Simulation summary

V<sub>2</sub>GaC (P6<sub>3</sub>/mmc, #194) by BEEF-vdW -> volume 12 Å³/atom
CoPt<sub>2</sub>Pd<sub>2</sub> (I4/mmm, #139), under 10 GPa by DFT-PBEsol -> volume 13 Å³/atom
As<sub>2</sub>S<sub>2</sub>Se (R3m, #160), at the lattice parameters of Sb<sub>2</sub>S<sub>2</sub>Se by v2-sregTM -> calculated band gap 0.3 eV; vs experimental value: unstrained As2S2Se (amorphous): optical gap = 1.79 eV (298 K, photon energy where absorption coefficient is about 8 cm-1, optical transmission)
Cd<sub>2</sub>Zn<sub>3</sub>Se<sub>3</sub>Te<sub>2</sub> (R3m, #160) by SevenNet-0 (machine-learned potential) -> elastic constant C44 13.09 GPa, Poisson's ratio (Hill average) 0.347, longitudinal speed of sound in a polycrystal 3.460 km/s, transverse speed of sound in a polycrystal 1.673 km/s, elastic Debye temperature 183.4 K
Fe<sub>8</sub>Al<sub>2</sub>Si (C2/m, #12), spin polarization neglected by DFT-PBEsol -> volume 11 Å³/atom
Cr<sub>2</sub>GaC MAX phase by DFT-r2SCAN -> lattice constant a 2.854 Å, lattice constant c 12.40 Å, density 7.049 g/cm³, mean distance to the nearest neighbour 2.125 Å, shortest distance from Cr to its first shell of neighbours 1.960 Å, longest distance from Cr to its first shell of neighbours 1.960 Å; vs experimental value: a = 2.898, c = 12.651 Å (Cr2AlC type), density = 6.81 g/cm³ (theoretical density from lattice parameters)
ReNb2S3Se3 (P3m1) by r2SCAN+rVV10 -> density of states within about 0.2 eV of the Fermi level 0.876 states/eV per atom
SrMoF6 (C2/m) by v2-sregTM -> net magnetic moment 0.3 μB/atom